First-principles data

compound; case; theory; remark; stable charge state q for any EF in the a-InGaZnO4 gap [e]
O vacancy near the amorphous SiO2/amorphous InGaZnO4 interface (model 2); 1.3 Å into the amorphous InGaZnO4 from interface 2; HSE06 hybrid DFT; "one site in one model; shallow levels aren't counted; a lower structure may be missing"; 2
an O vacancy near the interface of amorphous Al2O3 on amorphous InGaZnO4; 6.4 Å into the amorphous InGaZnO4 from interface 1; HSE06 hybrid DFT; "one site in one model; shallow levels aren't counted; the defect moves or rebonds away from this site; a lower structure may be missing"; 2
an O vacancy near the interface of amorphous HfO2 on amorphous InGaZnO4; 3.7 Å into the amorphous HfO2 from interface 1, at a site bonded to 4 Hf; HSE06 hybrid DFT; "one site in one model; shallow levels aren't counted; a lower structure may be missing"; 2